## Ir2NbW (Pmmm, orthorhombic), neutral vacant tungsten site (VW), supercell of 32 atoms
r²SCAN results
average nearest-neighbor outward relaxation at the defect site: -0.014 Å
max. displacement of host atoms: 0.099 Å

## Al2Mg6Sr (P4/mmm, tetragonal)
MACE-MPA-0 (machine-learned potential) results
mean atomic volume: 24.3 Å^3/atom

## CoHfSi (P4/nmm, tetragonal), copper substituting for cobalt (CuCo), substitution level 1/8
PET-OMat-S (machine-learned potential) results
ΔE_sub: 1.11 eV

## CaO7Sr2V2 (Amm2, orthorhombic)
HSE results
remark: doubtful: it includes the strain energy of another functional's geometry
mixing enthalpy with respect to I4/mmm Sr3V2O7 and I4/mmm Ca3V2O7: 8.725 meV atom⁻¹

## ordered V3Sn0.5Ge0.5 (Pm-3, cubic), gallium substituting for tin (Ga_Sn), substitution level 1/4
HSE results
ΔE_sub: -0.46 eV

## RhSiTi, (100) slab, ≈12 Å thick, Ti → Ta substitution at the outermost Ti sites
GGA-PBEsol results
electron work function: 3.85 eV

## CsVSe2 (C2/c), (001) surface, 10.6 Å film
GGA-PBEsol results
surface energy γ: 0.57 J/m^2

## MgPd8 (I4/mmm), (100) surface, 4.1 Å film
r²SCAN results
mean NN distance: 2.663 Å
film thickness measured between the outermost atomic centers: 2.646 Å
shortest interatomic contact: 2.627 Å

## montroydite (mercury monoxide) (Pnma, orthorhombic), manganese substituting for mercury (MnHg), substitution level 1/16
DFT-LDA results
remark: doubtful: it includes the strain energy of another functional's geometry
ΔE_sub: -2.35 eV

## AgAl2Au2Sr, (11-20) slab, film thickness ~9 Å
mBEEF results
electron work function: 4.17 eV

## Al7As3P4 (C2, monoclinic)
GGA-PBEsol results
remark: doubtful: it relaxed to a cell whose proportions differ from the given one's by over 8%
theoretical max. energy gap near EF: 1.355 eV
theoretical E_gap (HOMO-LUMO): 1.355 eV

## nine-layer rhombohedral barium ruthenium trioxide
HSE12 results
density of electronic states g(E) within roughly 0.4 eV on either side of the Fermi level: 0.257 states/eV per atom